Relaxed structures from a DFT study of the aqueous oxidation of the Si-Si bond of SiH-Si at a corner of a ten-atom cage cut from silicon and capped with H, as on a (111) face (a cluster model of silicon) by H2O2 with HF; 3 further explicit waters, its parts already together, one-step oxidation

They can include metastable forms and fragments. Learned potentials proposed many of the starting structures.

The reactants' complex (1 F, 25 H, 5 O and 10 Si atoms, singlet), relaxed in B3LYP-D4 in a continuum of water:
41
pbc="F F F"
Si 0.154 3.447 -1.751
Si 2.43 3.054 -1.323
Si 3.177 1.275 -2.661
Si 1.94 -0.661 -2.168
Si -0.303 -0.181 -2.666
Si -1.089 1.517 -1.252
Si -0.775 1.055 1.026
Si 1.478 0.555 1.443
Si 2.711 2.491 0.94
Si 2.322 -1.167 0.091
O -0.951 -2.196 0.058
O -0.811 -3.484 -0.565
F -4.434 -1.408 2.303
O -0.498 -2.533 2.742
O -3.533 -1.708 -0.255
O -2.642 -1.484 3.897
H -0.03 3.82 -3.182
H -0.322 4.588 -0.92
H 3.217 4.283 -1.636
H 3.018 1.629 -4.1
H 4.625 1.033 -2.409
H 2.42 -1.782 -3.029
H -1.154 -1.399 -2.62
H -0.353 0.333 -4.065
H -2.535 1.772 -1.522
H -1.12 2.288 1.792
H -1.68 -0.022 1.492
H 1.666 0.216 2.884
H 4.157 2.265 1.221
H 2.255 3.622 1.796
H 1.797 -2.502 0.468
H 3.801 -1.202 0.289
H -3.657 -1.426 2.985
H -0.525 -3.256 -1.469
H -3.9 -1.555 0.643
H -0.632 -2.452 1.766
H -0.406 -3.483 2.911
H -3.679 -0.878 -0.734
H -1.928 -1.994 -0.066
H -2.39 -0.586 4.166
H -1.822 -1.883 3.476

The products' complex (1 F, 25 H, 5 O and 10 Si atoms, singlet), relaxed in B3LYP-D4 in a continuum of water:
41
pbc="F F F"
Si 0.898 0.004 3.781
Si -0.829 0.137 2.196
Si -0.896 2.286 1.246
Si 1.182 3.034 0.443
Si 2.858 2.756 2.061
Si 2.949 0.52 2.76
Si 3.354 -0.923 0.951
Si 1.543 -1.105 -0.543
Si -0.458 -1.543 0.602
Si 1.765 1.888 -1.522
O -2.993 -3.665 -2.045
O 1.292 0.293 -1.429
F -0.931 -2.654 -3.511
O -2.995 0.664 -2.23
O -4.431 -1.452 -1.287
O -0.753 -0.284 -3.295
H 0.938 -1.371 4.353
H 0.654 0.961 4.896
H -2.14 -0.106 2.866
H -1.894 2.318 0.139
H -1.361 3.239 2.293
H 1.072 4.48 0.091
H 2.568 3.62 3.239
H 4.167 3.177 1.489
H 4.058 0.361 3.745
H 4.586 -0.505 0.225
H 3.569 -2.3 1.478
H 1.843 -2.18 -1.527
H -1.585 -1.614 -0.361
H -0.343 -2.855 1.299
H 3.231 1.937 -1.759
H 1.064 2.457 -2.698
H -2.608 -4.103 -1.271
H -2.794 1.244 -1.479
H -2.221 -3.329 -2.553
H -3.519 -0.088 -1.845
H -1.588 0.08 -2.876
H -3.915 -2.265 -1.517
H -4.466 -1.443 -0.318
H -0.024 -0.054 -2.681
H -0.847 -1.616 -3.404
